Simulation summary

When interstitial H near the interface of amorphous HfO2 on amorphous Al2O3 (2.7 Å into the amorphous HfO2 from interface 1, bonded to 1 O at charge +1, bonded to 2 Hf at charge -1, Fermi level at the VBM of amorphous HfO2, against H2 molecules) is calculated with r²SCAN (remark: one site in one model; not checked against measurements), the formation energy of the defect with charge q = -1 is 3.16 eV.
When an O vacancy holding one H in amorphous In-Si oxide (In:Si = 5:1) (mean over sites, Fermi level at the conduction band minimum, against ½O2 and ½H2) is calculated with HISS (remark: a learned potential made the glass; not checked against measurements), the formation energy at charge +1 is 3.54 eV.
We ran optB88-vdW//rev-vdW-DF2 on Ni(cyclo[CCHCHCHCH])(NO)* on Al-terminated NiAl(100) (remark: the same calculation in rev-vdW-DF2 missed its lab check; an adsorbate's ring lies on the surface, and has nearly left its metal; some starts fell apart, so it may be short-lived) and found that its formation energy relative to Ni(s), CH4(g), NH3(g), H2O(g) and H2(g) is 5.35 eV.
When interstitial fluorine near the interface between Si4O5N2 and Si(001) (0.6 Å from interface 2 on the amorphous Si4O5N2 side, Fermi level at the Si VBM, F2 molecules as reference, 1 Si neighbours (q = +1), 1 Si neighbours (q = -1)) is calculated with r²SCAN (remark: one site in one model; includes a wider rearrangement of the stack; not checked against measurements), the formation energy of the defect with charge q = +1 is -4.00 eV.
We ran optB88-vdW//rev-vdW-DF2 on CF/Rh(100) (remark: the same calculation in rev-vdW-DF2 missed its lab check) and found that its formation energy E_f with respect to gaseous CH4, HF and H2 is 0.96 eV.
When SiH2Cl_ad on the NiSi(111) facet terminated by both Ni and Si and already bearing CO at a surface density of 8.6 nm⁻² (cell cross-section 1.16 nm^2) is calculated with r²SCAN+rVV10//rev-vdW-DF2 (remark: the same calculation in rev-vdW-DF2 missed its lab check on clean surfaces; the layer rearranges into a higher form than its reference, and a lower one may exist), the formation energy E_f with respect to gaseous SiH4, HCl and H2 is -1.06 eV and the shift in adsorption energy vs. the clean surface (positive if weaker) is 0.82 eV.
We ran RPBE//rev-vdW-DF2 on Cp adsorbed on Al/Cu-terminated θ-CuAl2(101) (remark: the same calculation in rev-vdW-DF2 missed its lab check) and found that its energy of formation from CH4(g) and H2(g) is 6.59 eV.
We ran rev-vdW-DF2 on COOH adsorbed on Mo(321) precovered with 5.4 I per nm² (1.11 nm² cell) (remark: this method missed its lab check on clean surfaces) and found that its formation energy E_f with respect to gaseous H2O, CH4 and H2 is 1.39 eV and its shift in adsorption energy vs. the clean surface (positive if weaker) is 1.02 eV.
We ran r²SCAN+rVV10//rev-vdW-DF2 on NH2 on NH-precovered Ru(10-15) (8.9 NH/nm²) (cell cross-section 1.35 nm^2) (remark: the same calculation in rev-vdW-DF2 missed its lab check on clean surfaces) and found that its energy of formation from NH3(g) and H2(g) is -0.79 eV and its shift in adsorption energy vs. the clean surface (positive if weaker) is 0.58 eV.
We ran RPBE//rev-vdW-DF2 on CH3CH2O adsorbed on Ir(111) with an Cl precoverage of 7.8 nm⁻² (cell cross-section 1.03 nm^2) (remark: the same calculation in rev-vdW-DF2 missed its lab check on clean surfaces; the layer rearranges into a higher form than its reference, and a lower one may exist; the search may have missed a lower arrangement of the layer) and found that its formation energy E_f with respect to gaseous CH4, H2O and H2 is 3.42 eV and its shift in adsorption energy vs. the clean surface (positive if weaker) is 0.78 eV.
We ran HSE06 on near-interface O vacancy in HfO2/GaAs(110) (0.8 Å into the amorphous HfO2 from interface 1, the upper (110) face of GaAs against HfO2, at a site bonded to 1 Ga + 2 Hf, Fermi level at the VBM of GaAs, against O2 molecules) (remark: one site in one model; a lower structure may be missing; not checked against measurements) and found that its formation energy of the defect with charge q = +2 is 5.47 eV.
When atomic H adsorbed on Ru/Si-terminated CsCl-type RuSi(110) precovered with 5.1 I per nm² (cell cross-section 0.97 nm^2) is calculated with r²SCAN+rVV10//rev-vdW-DF2 (remark: the same calculation in rev-vdW-DF2 missed its lab check on clean surfaces; the layer rearranges into a higher form than its reference, and a lower one may exist), the E_f [reference species: H2(g)] is 0.12 eV and the shift in adsorption energy vs. the clean surface (positive if weaker) is 0.40 eV.
When Al(N(CH3)2)F adsorbed on Al-terminated D023-ZrAl3(110) is calculated with optB88-vdW//rev-vdW-DF2 (remark: the same calculation in rev-vdW-DF2 missed its lab check), the formation energy relative to Al(s), CH4(g), NH3(g), HF(g) and H2(g) is -1.73 eV.
We ran HISS on In on Si's site near the interface of pseudomorphic Si0.75Ge0.25 on Si(001) (2.0 Å into the Si from interface 1, at a site bonded to 4 Si, Fermi level at the VBM of Si0.75Ge0.25, against tetragonal In and Si) (remark: one site in one model; a hybrid's energy for a metal is a doubtful reference; not checked against measurements) and found that its formation energy of the defect with charge q = 0 is 1.83 eV and its formation energy of the defect with charge q = -1 is 1.79 eV.
When Al(CH3) adsorbed on Al/Ru-terminated RuAl(110) is calculated with rev-vdW-DF2 (remark: this method missed its lab check), the formation energy with Al(s), CH4(g) and H2(g) as reference states is -0.94 eV.
When oxygen vacancy (V_O) in amorphous indium yttrium oxide with In:Y = 5:1 (averaged over sites, EF = CBM, ½O2 reference) is calculated with HSE06 (remark: a learned potential made the glass; not checked against measurements; some of its traps are shallow in r2SCAN, and may ionise in a larger cell; at some sites another trap is over 1 eV lower), the formation energy at charge 0 is 3.60 eV.